Calculated properties

compound	theory	remark	result
TiSi on ZnTe(110)	r²SCAN	-	interface energy E_int 0.94 J/m²
P4/mmm MnGa(101) on R3m MoS2(0001)	r²SCAN+rVV10	this method failed a lab check: work of separation	W_sep 0.54 J/m²